First-principles data

DFT (LDA) predicts that HfZrO4 (Pnc2) (remark: doubtful) has a harmonic average of the effective mass of holes over crystal directions of 2.396 m₀.